r2SCAN+rVV10 run on 4H-silicon carbide, neutral vacancy on the C sublattice (V_C) (site 2 of 2), 72-atom supercell, Si-rich conditions (remark: doubtful: it includes the strain energy of another functional's geometry) finished: E_f = 4.51 eV